Simulation summary

[PBEsol+DMFT] tetragonal TaCrN (P4/nmm, tetragonal), on the lattice of ZrCrN: long-time d-shell moment in the paramagnet (maximum over sites) = 0.221 Bohr magnetons, largest equal-time local magnetic moment of any d shell = 1.966 Bohr magnetons, quasiparticle mass renormalisation = 1.255
[PBEsol] tetragonal ordered Zn0.8Hg0.2O (I4/m, tetragonal): lowest zone-centre optic mode frequency (negative when imaginary) = -64.69 1/cm
[HSE06] orthorhombic AgCu2Pt (Ama2, orthorhombic): calculated bandgap = 0.00 eV
[MS2] trigonal KNaTeBr6 (P312, trigonal) (remark: doubtful): direction-averaged hole mass mh (harmonic mean) = 3.519 mₑ
[r²SCAN0+SOC] Ga2AlB2As5 (R3m): calculated bandgap = 1.63 eV
[DD-r²SCANH] Na2TlPO4 (I-42m): calculated bandgap = 6.09 eV
[PET-MAD-S 1.6+D3(BJ) (machine-learned potential)] tetragonal YGa2AlN4 (I-4, tetragonal): enthalpy of formation = -1.11 eV per atom
[HSE06+BSE] orthorhombic barium molybdate(VI) (BaMoO4) (Cmcm, orthorhombic): ground-state direct-exciton binding energy = 2.155 eV, E_opt (first bright exciton) = 3.680 eV, n_BSE(589 nm) = 1.866
[r²SCAN] monoclinic ordered ZnSnS1.5Se0.5 (Cm, monoclinic): εs = 13.5
[r²SCAN] tetragonal ordered Sr0.25Ba0.75S (P4/mmm, tetragonal): enthalpy of formation = -2.42 eV per atom
[r²SCAN] tetragonal Ag2ZnVTe4 (I-4, tetragonal) (remark: without LO-TO splitting): ω_max(Γ) = 268 1/cm
[PBEsol] hexagonal V2InN (P63/mmc, hexagonal), on the lattice of Ti2InN: 300 K lattice-scattering resistivity in the basal plane = 46.50 uOhm cm, phonon-limited resistivity along the c axis at room temperature = 80.58 uOhm cm, λep = 0.693, electronic mean free path at room temperature = 2.226 nm
[vdW-DF-cx] tetragonal BaCo2Sn2 (I4/mmm, tetragonal), on the lattice of BaIr2Sn2: calculated bandgap = 0.00 eV
[r²SCAN0+SOC] rhombohedral Rb2SrSe2O8 (R-3m, rhombohedral): atomic volume = 16.0 Å³/atom
[HSE06] rhombohedral ordered AlP0.8Sb0.2 (R3m, rhombohedral), +1% biaxial strain in the (0001) plane, other dimensions held: calculated bandgap = 0.68 eV
[PET-OMAD-S (machine-learned potential)] rhombohedral Cu3VS3Te (R3m, rhombohedral): lowest zone-centre optic mode frequency (negative when imaginary) = 81.09 1/cm
[PBEsol] rhombohedral Ba4MgSe5 (R-3m, rhombohedral): calculated bandgap = 1.68 eV
[rigid-ion Morse (force field)] MgNiO2 (P4/mmm) (remark: without LO-TO splitting): ω_max(Γ) = 661 1/cm
[r²SCAN] hexagonal ScRhGa (P-6m2, hexagonal): enthalpy of formation = -0.86 eV per atom
[LDA] cubic Au6BSn2 (Fm-3m, cubic): average DOS within approximately ±0.2 eV of the Fermi level = 0.315 states/eV per atom
[PBEsol] CrIr5 (P-62m): lowest zone-centre optic mode frequency (negative when imaginary) = 130.5 1/cm
[LDA] tetragonal LuCo2BGe (I4mm, tetragonal): average DOS within approximately ±0.2 eV of the Fermi level = 0.409 states/eV per atom
[PBEsol] CaSnS2 (P4/nmm): calculated density = 3.985 g cm⁻³, average nearest-neighbor distance = 2.821 angstrom, unit-cell parameter a = 4.029 angstrom, c-axis length = 11.44 angstrom, average of the 6 shortest interatomic distances from the Ca site = 2.838 angstrom
[PBEsol] tetragonal ZrGeTe (P4/nmm, tetragonal) (remark: without LO-TO splitting): ω_max(Γ) = 239 1/cm